Calculated properties

When P substituting for As in rock-salt InAs [Fm-3m] (1 in 16) is calculated with r2SCAN+D3(BJ)+SOC, the density of states within about 0.4 eV of the Fermi energy is 0.509 states/eV per atom.